First-principles data

Within ωB97X-D3(BJ), gaseous SrCl2⁻ (doublet, anion of: strontium dichloride) is found to have a Sr–Cl distance (center to ligand) of 2.675 Å and a Cl-Sr-Cl bond angle of 120 degrees.